Calculated properties

Calculations on the complex formed by B at a substitutional site and a Mn interstitial defect (B_Si–Mn_i) in diamond cubic Si (No. 227) (charge +1, spin 5/2, about C3v symmetry, nucleus: Mn with 1 B at 2.21 Å and 9 Si at 2.48 to 2.82 Å, part of the defect and with the most spin) with PBEsol on HSE06 geometries yield a local spin population from Voronoi analysis of 3.263 electrons.